{"compound": "hexagonal LuPtSn(101̄0) surface", "space_group": "P6̄2m", "system": "19.1 Å film", "method": "r2SCAN+SOC", "average DOS within approximately ±0.2 eV of the Fermi level [states/eV per atom]": 0.407}
{"compound": "TaNb2Mo3", "space_group": "Cmm2", "system": "(100) surface, 9.6 Å film", "method": "DFT-r2SCAN", "E_vac − E_F [eV]": 3.70}
{"compound": "TiTaCu2Ge4", "space_group": "P4mm", "system": "neutral Ta-on-Cu antisite, 32-atom cell, from the pure elements", "method": "mBEEF", "remark": "doubtful: it includes the strain energy of another functional's geometry", "ΔE_f [eV]": 1.39}
{"compound": "Pb3SnSSe3", "space_group": "Amm2", "system": "neutral Se interstitial, 32-atom cell", "method": "DFT (LDA)", "remark": "doubtful: the cells may differ in a second way, such as a distortion that only some of them made, so their differences needn't come from the stated change", "theoretical energy gap between occupied and unoccupied states [eV]": 0.026}
{"compound": "monoclinic Ta₈VMo", "space_group": "Cm", "method": "DFT-PBEsol", "mean atomic volume [Å³/atom]": 17.0}
{"compound": "tetragonal CaMg₂Y₃(110) surface", "space_group": "P4/mmm", "system": "7.9 Å film", "method": "DFT-r2SCAN", "average DOS within approximately ±0.2 eV of the Fermi level [states/eV per atom]": 1.080}
{"compound": "tetragonal LaScP(100) surface", "space_group": "I4/mmm", "system": "8.3 Å film", "method": "DFT-HSE06", "E_vac − E_F [eV]": 2.96}
{"compound": "triclinic In₆CPN", "space_group": "P1̄", "method": "DFT-r2SCAN", "average DOS within approximately ±0.4 eV of the Fermi level [states/eV per atom]": 0.220, "enthalpy of mixing ΔH_mix from the C2/m end members In₆CN₂ and In₆CP₂ [meV per atom]": 28.45}
{"compound": "tetragonal Hf₃RuPd₂", "space_group": "P4/mmm", "method": "DFT-r2SCAN", "mean atomic volume [Å³/atom]": 17.7}
{"compound": "Fe₂Pd₆Ag", "system": "(001)-oriented film, about 8 Å thick (on the ordered crystal's own axes), with Ni for the outermost Fe", "method": "DFT-PBEsol", "magnetization M [μB/atom]": 0.42}
{"compound": "tetragonal NaBTiO₄", "space_group": "I4̄", "method": "MACE-MPA-0 (machine-learned potential)", "Voigt–Reuss–Hill shear modulus [GPa]": 33.67, "VRH-averaged elastic modulus E [GPa]": 83.90, "elastic modulus C11 [GPa]": 110.5, "elastic modulus C12 [GPa]": 18.64, "elastic modulus C13 [GPa]": 34.88, "elastic modulus C33 [GPa]": 97.64}
{"compound": "tetragonal Cs₂SnBr₂Cl₄", "space_group": "I4/mmm", "system": "Te_Br center, 1 in 8", "method": "WC", "substitution energy E_sub [eV]": 2.76}
{"compound": "orthorhombic Sr₂MgRh₄As₃", "space_group": "C222", "system": "Sn_As center (4-fold site), 1 in 9", "method": "MACE-MPA-0 (machine-learned potential)", "remark": "doubtful", "substitution energy E_sub [eV]": 0.22}
{"compound": "Cr2Pt6B", "system": "(111) film, about 14 Å thick (on the ordered crystal's own axes)", "method": "DFT-PBEsol", "lattice constant a [Å]": 5.649, "mean nearest-neighbour distance [Å]": 2.224, "geometric thickness (center to center of the outermost atoms) [Å]": 11.58}
{"compound": "monoclinic TaSi₇C₈", "space_group": "Cm", "system": "v_Si (q = 0) center (site 6 of 7), 32-atom cell, from the pure elements", "method": "DFT-HSE06", "remark": "doubtful: it includes the strain energy of another functional's geometry", "ΔE_f [eV]": 6.01}
{"compound": "stannite Cu₂CdSnTe₄", "method": "DFT-PBEsol", "theoretical maximum gap around the Fermi energy [eV]": 0.365, "theoretical energy gap between occupied and unoccupied states [eV]": 0.000}
{"compound": "In5GaAl2As8", "space_group": "Amm2", "method": "PET-OMat-S (machine-learned potential)", "Voigt–Reuss–Hill shear modulus [GPa]": 29.24, "VRH-averaged elastic modulus E [GPa]": 74.24, "highest Γ-point phonon frequency of the simulation cell [1/cm]": 326.5, "enthalpy of mixing ΔH_mix from the I4̄2m end members In₃AlAs₄ and Ga₃AlAs₄ [meV per atom]": 9.857, "Poisson's ratio (Hill)": 0.270, "Vickers hardness (empirical model) [GPa]": 4.415}
{"compound": "monoclinic ordered Sn₀.₅Si₃.₅C", "space_group": "Cm", "system": "Liᵢ (q = 0) center, 30-atom cell", "method": "r2SCAN+SOC", "average DOS within approximately ±0.4 eV of the Fermi level [states/eV per atom]": 0.111}
{"compound": "GaAlSeS", "space_group": "P-3m1", "method": "rVV10", "orientationally averaged effective hole mass (harmonic average) [mₑ]": 0.354, "Voigt–Reuss–Hill shear modulus [GPa]": 18.30, "VRH-averaged elastic modulus E [GPa]": 46.36, "elastic modulus C11 [GPa]": 96.14, "elastic modulus C12 [GPa]": 26.27}
{"compound": "orthorhombic CaAg₂TeSe₄(110) surface", "space_group": "Imma", "system": "5.7 Å film", "method": "DFT-HSE06", "theoretical bandgap energy [eV]": 1.35}
{"compound": "orthorhombic WMo₃S₄Te₄", "space_group": "Pmm2", "system": "v_S (q = 0) center (next to 3 Mo), 24-atom cell, from the pure elements", "method": "DFT-r2SCAN", "remark": "doubtful: it includes the strain energy of another functional's geometry", "ΔE_f [eV]": 3.13}
{"compound": "orthorhombic Mo₈IrRuPt₄Ni₂", "space_group": "Imm2", "method": "DFT-r2SCAN", "ΔE_f [eV per atom]": -0.07}
{"compound": "triclinic Y₃PbGeSi₂", "space_group": "P1̄", "method": "SOGGA", "theoretical bandgap energy [eV]": 0.00}
{"compound": "BaMnS2O8", "space_group": "P321", "method": "DFT-PBEsol", "maximum site-projected spin moment [μ_B]": 4.335}